- unpassivated, adsorbate-free Si(001) surface, 2×1, reaction SiHCl3(g) → SiCl3* + H* (dissociative adsorption) at the two atoms of one dimer (bare Ge and bare Ge), in-plane supercell area 2.36 nm²: r2SCAN+rVV10 TS distance between the Si and Ge atoms that become bonded 2.80 Å, TS distance between the H and Ge atoms that become bonded 1.81 Å, d(Si–H) at the TS (bond cleaved) 1.61 Å, lower limit of the transition-state imaginary frequency 95 cm^-1
- unpassivated, adsorbate-free Ge(001) surface, 2×1, reaction Si2H6(g) → Si2H5* + H* (dissociative adsorption) at the two atoms of one dimer (bare Ge and bare Ge), in-plane supercell area 2.56 nm²: r2SCAN+rVV10 TS distance between the Si and Ge atoms that become bonded 2.76 Å, TS distance between the H and Ge atoms that become bonded 1.68 Å, d(Si–H) at the TS (bond cleaved) 1.76 Å, lower limit of the transition-state imaginary frequency 213 cm^-1